First-principles data

According to HISS, interstitial Mo in monoclinic HfO2 (space group P21/c) (net spin 1 μB at charge +1 and 0 μB at charge 0) (remark: the spin is unsure; such values missed their lab check) has a vertical emission energy for radiative electron capture at charge state +1 of 0.51 eV and a Franck-Condon photoionization energy for electron release from charge 0 of 2.22 eV.
At the HISS level, Au_{Si} in 4H-SiC (at a hexagonal (h) Si lattice site, total spin moment 1 μB in the -2 charge state and 0 μB in the -3 charge state) (remark: such values missed their lab check) shows a vertical emission energy for radiative electron capture at charge state -2 of 0.41 eV, a Franck-Condon photoionization energy for electron release from charge -3 of 0.98 eV, a vertical emission energy for radiative hole capture at charge state -3 of 2.71 eV and a vertical optical ionization energy, hole to the valence band, initial charge state -2 of 3.27 eV.
At the DD-r2SCAN level, V_{Ge} in diamond-cubic Ge (net spin moment: 0 μB for charge 0, 1 μB for charge -1) (remark: the spin is unsure; depends on the cell's size; such values missed their lab check) shows a vertical emission energy for radiative electron capture at charge state 0 of 0.47 eV, a Franck-Condon photoionization energy for electron release from charge -1 of 0.52 eV, a vertical emission energy for radiative hole capture at charge state -1 of 0.18 eV and a vertical optical ionization energy, hole to the valence band, initial charge state 0 of 0.24 eV.
According to HSE06, Ga_{i} in beta-Ga2O3 (space group C2/m, No. 12) (net spin moment: 1 μB for charge +2, 0 μB for charge +1) (remark: one charge is never the lowest (negative U); the host also self-traps holes; such energies were too low in their lab check) has a vertical emission energy for radiative hole capture at charge state +1 of 2.22 eV.
At the HISS level, Cu_{i} in alpha-quartz SiO2 (space group P3_221, No. 154) (total magnetic moment 1 μB for q = 0 and 0 μB for q = -1, metastable configuration at q = -1) (remark: one charge is never the lowest (negative U); such values missed their lab check) shows a vertical emission energy for radiative electron capture at charge state 0 of 0.64 eV, a Franck-Condon photoionization energy for electron release from charge -1 of 3.93 eV, a vertical emission energy for radiative hole capture at charge state -1 of 5.05 eV and a vertical optical ionization energy, hole to the valence band, initial charge state 0 of 8.33 eV.
According to DD-r2SCAN, Zn_{Ga}–H_{i} in ZnGaInO4 (space group P2/m, No. 10) (no cation disorder, net spin moment per supercell 1 μB in charge state +1 and 0 μB in charge state 0) (remark: such values missed their lab check) has a vertical emission energy for radiative electron capture at charge state +1 of 2.04 eV and a vertical optical ionization energy, hole to the valence band, initial charge state +1 of 2.04 eV.
At the r2SCAN level, Ge on Zr's site in monoclinic ZrO2 (space group P21/c) (net spin 1 μB at charge -1 and 0 μB at charge -2) (remark: one charge is never the lowest (negative U); such energies were too low in their lab check) shows a vertical emission energy for radiative electron capture at charge state -1 of 0.34 eV and a Franck-Condon photoionization energy for electron release from charge -2 of 2.37 eV.
At the HSE06 level, Fe_{Al} in α-Al2O3 (total magnetic moment 4 μB for q = +1 and 5 μB for q = 0, metastable configuration at q = +1) (remark: such energies were too low in their lab check) shows a vertical emission energy for radiative electron capture at charge state +1 of 5.75 eV and a vertical optical ionization energy, hole to the valence band, initial charge state +1 of 2.36 eV.
According to HISS, Si on N's site next to a vacancy of N in beta-Si3N4 (space group P63/m) (on the N site with 3 Si neighbours at a mean 1.73 Å and the N site with 3 Si neighbours at a mean 1.74 Å, net spin 1 μB at charge +3 and 0 μB at charge +2) (remark: the pair isn't bound at some charges; such values missed their lab check) has a vertical emission energy for radiative electron capture at charge state +3 of 5.33 eV and a vertical optical ionization energy, hole to the valence band, initial charge state +3 of 1.29 eV.
According to HISS, Si_{i} in zincblende SiGe (space group F-43m, No. 216) (atomically ordered alloy, net magnetization 0 μB/cell (q = +2), 1 μB/cell (q = +1)) (remark: it has rearranged away from the named sites; one charge is never the lowest (negative U); such values missed their lab check) has a vertical emission energy for radiative electron capture at charge state +2 of 0.33 eV and a vertical optical ionization energy, hole to the valence band, initial charge state +2 of 1.02 eV.
At the HSE06 level, H_{i} in 2H-AlN (net spin moment: 1 μB for charge 0, 0 μB for charge -1) (remark: one charge is never the lowest (negative U); such energies were too low in their lab check) shows a vertical emission energy for radiative electron capture at charge state 0 of 1.79 eV, a Franck-Condon photoionization energy for electron release from charge -1 of 4.40 eV, a vertical emission energy for radiative hole capture at charge state -1 of 1.19 eV and a vertical optical ionization energy, hole to the valence band, initial charge state 0 of 3.81 eV.
At the r2SCAN level, Pt_{Si}–Na_{i} in c-Si (net spin moment: 0 μB for charge +1, 1 μB for charge 0) (remark: the spin is unsure; such energies were too low in their lab check) shows a vertical emission energy for radiative electron capture at charge state +1 of 0.31 eV, a Franck-Condon photoionization energy for electron release from charge 0 of 0.55 eV, a vertical emission energy for radiative hole capture at charge state 0 of 0.22 eV and a vertical optical ionization energy, hole to the valence band, initial charge state +1 of 0.46 eV.